DFT results

CdAlAsSe (R3m) was studied in r2SCAN+rVV10, harmonic, where its frequency of the lowest-lying optic mode at the Brillouin-zone centre (r²SCAN, imaginary taken as negative) equals 49 1/cm, its r2SCAN maximum zone-center phonon frequency without the nonanalytic correction equals 394 1/cm, its r2SCAN frequency of the softest cell-doubling mode (imaginary shown as negative) equals 4 1/cm, its largest imaginary phonon frequency (r2SCAN, given as negative, 0 if none) equals 0 1/cm, its highest phonon frequency calculated with r2SCAN equals 398 1/cm and its average phonon frequency (r2SCAN) equals 160 1/cm.